Computed values

transition-state theory on HSE06-D3(BJ)//r²SCAN+rVV10 (no better than guessing on published processes) gives the initial uptake of AsH3 with no inhibitor on bare Si(100), with buckled dimers (p(2×2)) versus amorphous Si2N2O with 1.7 NH2, 3.4 OH and 3.4 NH per nm² (precursor at 10 Pa) (remark: r2SCAN+rVV10 missed its lab check on sticking probabilities; first steps on ideal surfaces, not a film's selectivity; one patch of a glass that a learned potential made; the slab has a lower form; this approach missed its lab check on selectivity) a log10 of the uptake rate on bare Si over that on Si2N2O (400 °C) of 15.4.